Simulation summary

Q: What does PET-OMat-S (machine-learned potential) give for intermetallic Ni$_{2}$ZnCu (Fm$\bar{3}$m, no. 225)?
A: The enthalpy of formation is -0.12 eV per atom.